| Formula | Symmetry | Theory | Result |
|---|---|---|---|
| shortite Na2Ca2(CO3)3 | - | r2SCAN | rms displacement along one axis at 0 K (Na) 0.065 Å; rms displacement along one axis at 0 K (Ca) 0.048 Å; rms displacement along one axis at 0 K (C) 0.053 Å; rms displacement along one axis at 0 K (O) 0.064 Å |
| triclinic Fe11O12 | #2 | r²SCAN+U | rms displacement along one axis at 0 K (Fe) 0.042 Å; rms displacement along one axis at 0 K (O) 0.055 Å |
| cubic HfNiGe | #216 | r2SCAN | rms displacement along one axis at 0 K (Hf) 0.028 Å; rms displacement along one axis at 0 K (Ni) 0.038 Å; rms displacement along one axis at 0 K (Ge) 0.036 Å |
| tetragonal MgHgS2 | #115 | r2SCAN | rms displacement along one axis at 0 K (Mg) 0.061 Å; rms displacement along one axis at 0 K (Hg) 0.046 Å; rms displacement along one axis at 0 K (S) 0.055 Å |
| tetragonal MgRuSn4 | #140 | r2SCAN | rms displacement along one axis at 0 K (Mg) 0.059 Å; rms displacement along one axis at 0 K (Ru) 0.035 Å; rms displacement along one axis at 0 K (Sn) 0.037 Å |
| Zr2O(PO4)2 | Cmce | r2SCAN | rms displacement along one axis at 0 K (Zr) 0.032 Å; rms displacement along one axis at 0 K (P) 0.037 Å; rms displacement along one axis at 0 K (O) 0.060 Å |
| trigonal CaTiTeO6 | #149 | r2SCAN | rms displacement along one axis at 0 K (Ca) 0.049 Å; rms displacement along one axis at 0 K (Ti) 0.042 Å; rms displacement along one axis at 0 K (Te) 0.030 Å; rms displacement along one axis at 0 K (O) 0.055 Å |
| Cu2F5 | C2/c | r2SCAN | rms displacement along one axis at 0 K (Cu) 0.039 Å; rms displacement along one axis at 0 K (F) 0.062 Å |
| monoclinic Ba2Si3O8 | #4 | r2SCAN | rms displacement along one axis at 0 K (Ba) 0.038 Å; rms displacement along one axis at 0 K (Si) 0.043 Å; rms displacement along one axis at 0 K (O) 0.062 Å |
| monoclinic Nd2SiO5 | #14 | r2SCAN | rms displacement along one axis at 0 K (Nd) 0.032 Å; rms displacement along one axis at 0 K (Si) 0.040 Å; rms displacement along one axis at 0 K (O) 0.057 Å |
| MgSnSe2 | R-3m | r2SCAN | rms displacement along one axis at 0 K (Mg) 0.066 Å; rms displacement along one axis at 0 K (Sn) 0.047 Å; rms displacement along one axis at 0 K (Se) 0.048 Å |
| half-Heusler TaCoSn | F-43m | r2SCAN | rms displacement along one axis at 0 K (Ta) 0.028 Å; rms displacement along one axis at 0 K (Co) 0.036 Å; rms displacement along one axis at 0 K (Sn) 0.031 Å |
| tetragonal CsNi(CN)2Br | #139 | r2SCAN | rms displacement along one axis at 0 K (Cs) 0.061 Å; rms displacement along one axis at 0 K (Ni) 0.047 Å; rms displacement along one axis at 0 K (C) 0.066 Å; rms displacement along one axis at 0 K (N) 0.072 Å; rms displacement along one axis at 0 K (Br) 0.053 Å |
| rhombohedral MnPtF6 | #148 | r²SCAN+U | rms displacement along one axis at 0 K (Mn) 0.045 Å; rms displacement along one axis at 0 K (Pt) 0.031 Å; rms displacement along one axis at 0 K (F) 0.065 Å |
| KPuO2(CO3) | P63/mmc | r2SCAN | rms displacement along one axis at 0 K (K) 0.065 Å; rms displacement along one axis at 0 K (Pu) 0.030 Å; rms displacement along one axis at 0 K (C) 0.054 Å; rms displacement along one axis at 0 K (O) 0.065 Å |
| AgFeV2O7 | P-1 | r²SCAN+U | rms displacement along one axis at 0 K (Ag) 0.050 Å; rms displacement along one axis at 0 K (Fe) 0.041 Å; rms displacement along one axis at 0 K (V) 0.039 Å; rms displacement along one axis at 0 K (O) 0.065 Å |
| monoclinic SrZnSb | #12 | r²SCAN+rVV10 | rms displacement along one axis at 0 K (Sr) 0.045 Å; rms displacement along one axis at 0 K (Zn) 0.050 Å; rms displacement along one axis at 0 K (Sb) 0.040 Å |
| antifluorite K2Te | - | r²SCAN+rVV10 | rms displacement along one axis at 0 K (K) 0.069 Å; rms displacement along one axis at 0 K (Te) 0.048 Å |
| Sr2MnSi2O7 melilite | - | r²SCAN+U | rms displacement along one axis at 0 K (Sr) 0.043 Å; rms displacement along one axis at 0 K (Mn) 0.045 Å; rms displacement along one axis at 0 K (Si) 0.043 Å; rms displacement along one axis at 0 K (O) 0.061 Å |
| mullite-type YMn2O5 | - | r²SCAN+U | rms displacement along one axis at 0 K (Y) 0.034 Å; rms displacement along one axis at 0 K (Mn) 0.035 Å; rms displacement along one axis at 0 K (O) 0.052 Å |
| orthorhombic GdVO3 | #62 | r²SCAN+U | rms displacement along one axis at 0 K (Gd) 0.031 Å; rms displacement along one axis at 0 K (V) 0.036 Å; rms displacement along one axis at 0 K (O) 0.054 Å |
| Gd2CuO4 | Cmce | r2SCAN | rms displacement along one axis at 0 K (Gd) 0.031 Å; rms displacement along one axis at 0 K (Cu) 0.039 Å; rms displacement along one axis at 0 K (O) 0.057 Å |
| NASICON-type CaTi4(PO4)6 | - | r2SCAN | rms displacement along one axis at 0 K (Ca) 0.061 Å; rms displacement along one axis at 0 K (Ti) 0.039 Å; rms displacement along one axis at 0 K (P) 0.039 Å; rms displacement along one axis at 0 K (O) 0.061 Å |
| orthorhombic MnSbO4 | #65 | r²SCAN+U | rms displacement along one axis at 0 K (Mn) 0.038 Å; rms displacement along one axis at 0 K (Sb) 0.029 Å; rms displacement along one axis at 0 K (O) 0.054 Å |
| Ba2(BO3)Br | P-3m1 | r2SCAN | rms displacement along one axis at 0 K (Ba) 0.038 Å; rms displacement along one axis at 0 K (B) 0.055 Å; rms displacement along one axis at 0 K (O) 0.063 Å; rms displacement along one axis at 0 K (Br) 0.051 Å |
| monoclinic Y2VO5 | #15 | r²SCAN+U | rms displacement along one axis at 0 K (Y) 0.037 Å; rms displacement along one axis at 0 K (V) 0.040 Å; rms displacement along one axis at 0 K (O) 0.060 Å |
| hexagonal Rb6HgS4 | #186 | r²SCAN+rVV10 | rms displacement along one axis at 0 K (Rb) 0.056 Å; rms displacement along one axis at 0 K (Hg) 0.041 Å; rms displacement along one axis at 0 K (S) 0.061 Å |
| monoclinic CuSO4 | #11 | r²SCAN+rVV10 | rms displacement along one axis at 0 K (Cu) 0.049 Å; rms displacement along one axis at 0 K (S) 0.046 Å; rms displacement along one axis at 0 K (O) 0.064 Å |
| orthorhombic ZnNiF4 | #65 | r²SCAN+U | rms displacement along one axis at 0 K (Zn) 0.041 Å; rms displacement along one axis at 0 K (Ni) 0.040 Å; rms displacement along one axis at 0 K (F) 0.061 Å |
| rhombohedral Ba2MnB6O12 | #148 | r²SCAN+U | rms displacement along one axis at 0 K (Ba) 0.038 Å; rms displacement along one axis at 0 K (Mn) 0.045 Å; rms displacement along one axis at 0 K (B) 0.055 Å; rms displacement along one axis at 0 K (O) 0.062 Å |
| rhombohedral CdGaPS | #160 | r2SCAN | rms displacement along one axis at 0 K (Cd) 0.045 Å; rms displacement along one axis at 0 K (Ga) 0.043 Å; rms displacement along one axis at 0 K (P) 0.048 Å; rms displacement along one axis at 0 K (S) 0.051 Å |
| triclinic CuSO4·H2O | #2 | r2SCAN | rms displacement along one axis at 0 K (Cu) 0.045 Å; rms displacement along one axis at 0 K (H) 0.137 Å; rms displacement along one axis at 0 K (S) 0.042 Å; rms displacement along one axis at 0 K (O) 0.063 Å |